{"compound": "Ag3BiTe4", "space_group": "Pmn21", "system": "(010) surface, 15.5 Å film", "method": "GGA-PBEsol", "density of states within about 0.2 eV of the Fermi level [states/eV per atom]": 0.504}
{"compound": "AuAg3", "space_group": "Cmcm", "system": "(001) surface, 9.4 Å film", "method": "GGA-PBEsol", "density of states within about 0.2 eV of the Fermi level [states/eV per atom]": 0.241}
{"compound": "(110)-oriented tetragonal In2PdZr surface", "space_group": "#123", "system": "9.1 Å slab", "method": "MVS", "density of states within about 0.2 eV of the Fermi level [states/eV per atom]": 0.591}
{"compound": "tetragonal CaSr5", "space_group": "#123", "method": "HSE", "density of states within about 0.2 eV of the Fermi level [states/eV per atom]": 1.189}
{"compound": "tetragonal CaNi5Sc4", "space_group": "#123", "method": "DFT-LDA", "density of states within about 0.2 eV of the Fermi level [states/eV per atom]": 0.622}
{"compound": "(11-20)-oriented hexagonal GePtZr surface", "space_group": "#186", "system": "6.4 Å slab", "method": "HSE", "density of states within about 0.2 eV of the Fermi level [states/eV per atom]": 0.549}
{"compound": "(100)-oriented monoclinic Cu3Ni2Y2 surface", "space_group": "#12", "system": "13.2 Å slab", "method": "r²SCAN", "density of states within about 0.2 eV of the Fermi level [states/eV per atom]": 0.511}
{"compound": "(110)-oriented MgAgAs-type AuSnTm surface", "system": "4.7 Å slab", "method": "GGA-PBEsol", "density of states within about 0.2 eV of the Fermi level [states/eV per atom]": 3.672, "spin polarisation near the Fermi level [%]": -78.32, "largest spin moment on one atom [μB]": 1.278}
{"compound": "tetragonal Al4Pd5Ta", "space_group": "#123", "method": "HSE", "density of states within about 0.2 eV of the Fermi level [states/eV per atom]": 0.345}
{"compound": "(100)-oriented monoclinic Al3Ga2Zn2 surface", "space_group": "#12", "system": "22.8 Å slab", "method": "BLYP", "density of states within about 0.2 eV of the Fermi level [states/eV per atom]": 0.368}
{"compound": "NTh", "system": "slab cut parallel to the (001) plane, around 13 angstroms thick, outermost thorium swapped out for zirconium", "method": "PBEsol+SOC", "density of states within about 0.2 eV of the Fermi level [states/eV per atom]": 0.431}
{"compound": "tetragonal Pd8Te", "space_group": "#139", "method": "GGA-PBEsol", "density of states within about 0.2 eV of the Fermi level [states/eV per atom]": 1.032, "shear modulus (Hill average) [GPa]": 40.97, "Young's modulus (Hill average) [GPa]": 114.6, "elastic constant C11 [GPa]": 278.7, "elastic constant C12 [GPa]": 115.3, "elastic constant C13 [GPa]": 170.0}
{"compound": "(11-20)-oriented rhombohedral BiLa2Te surface", "space_group": "#166", "system": "6.9 Å slab", "method": "HSE", "density of states within about 0.2 eV of the Fermi level [states/eV per atom]": 0.349}
{"compound": "Au5Cu", "space_group": "P4/mmm", "system": "(110) surface, 4.0 Å film", "method": "r²SCAN", "density of states within about 0.2 eV of the Fermi level [states/eV per atom]": 0.315}
{"compound": "(10-10)-oriented rhombohedral Au3InMg4 surface", "space_group": "#166", "system": "5.4 Å slab", "method": "GGA-PBEsol", "remark": "doubtful: the cells may differ in a second way, such as a distortion that only some of them made, so their differences needn't come from the stated change", "density of states within about 0.2 eV of the Fermi level [states/eV per atom]": 0.394}
{"compound": "(010)-oriented orthorhombic Al2Ni2Ru3Ti3 surface", "space_group": "#38", "system": "4.1 Å slab", "method": "WC", "density of states within about 0.2 eV of the Fermi level [states/eV per atom]": 0.653}
{"compound": "(11-20)-oriented hexagonal AlN2SiTi4 surface", "space_group": "#187", "system": "4.4 Å slab", "method": "HSE12s", "density of states within about 0.2 eV of the Fermi level [states/eV per atom]": 0.488}
{"compound": "(001)-oriented monoclinic CaGa2La2Ni4 surface", "space_group": "#12", "system": "8.0 Å slab", "method": "DFT-LDA", "density of states within about 0.2 eV of the Fermi level [states/eV per atom]": 0.656}
{"compound": "(11-20)-oriented rhombohedral AuSb surface", "space_group": "#166", "system": "4.1 Å slab", "method": "rev-vdW-DF2", "density of states within about 0.2 eV of the Fermi level [states/eV per atom]": 0.302}
{"compound": "(10-10)-oriented hexagonal PdSc6Si2 surface", "space_group": "#189", "system": "18.9 Å slab", "method": "MS1", "density of states within about 0.2 eV of the Fermi level [states/eV per atom]": 1.275}
{"compound": "(110)-oriented cubic Co2MnTa surface", "space_group": "#225", "system": "6.2 Å slab", "method": "HSE", "density of states within about 0.2 eV of the Fermi level [states/eV per atom]": 0.408, "spin polarisation near the Fermi level [%]": 46.12, "largest spin moment on one atom [μB]": 4.183}
{"compound": "InSe", "system": "slab cut parallel to the (001) plane, film thickness ~9 Å", "method": "DFT-LDA", "density of states within about 0.2 eV of the Fermi level [states/eV per atom]": 0.384}
{"compound": "KTe2Zr", "system": "slab cut parallel to the (11-20) plane, thickness t ≈ 8 Å (ordered-cell indices)", "method": "r²SCAN", "density of states within about 0.2 eV of the Fermi level [states/eV per atom]": 0.546}
{"compound": "(100)-oriented tetragonal HfIr2Sc surface", "space_group": "#139", "system": "8.8 Å slab", "method": "optB88-vdW", "remark": "doubtful", "density of states within about 0.2 eV of the Fermi level [states/eV per atom]": 0.609}